Simulation summary

r2SCAN+rVV10 gives Cu3Sn (001)/AuBr (001) a shortest film–substrate distance of 3.56 Å and an interface dipole of 0.09 eV.
r2SCAN+rVV10 with HSE06 band edges predicts that Pbca PdSe2(001) on P4/nmm PrSF(001) (remark: 4f levels left out) has a VBM of PdSe2 relative to PrSF of 1.49 eV.